Calculated properties

PBE+U gives FeBi6Ti4O18 in No. 42 a formation energy per atom of -2.39 eV atom⁻¹.